First-principles data

Compound; Case; Functional; Remark; Acceptor ionization energy (−/0) [eV]; Pressure coefficient of ε(0/-1) − EV [meV/GPa]; Shift per unit pressure of the (0/-1) trap depth measured from the conduction band edge, EC − ET [meV/GPa]
2H-aluminum nitride; lithium substituting for aluminum complexed with hafnium substituting for aluminum, lowest-energy configuration for each charge state; r²SCAN; not checked against measurements; 0.81; -4; 46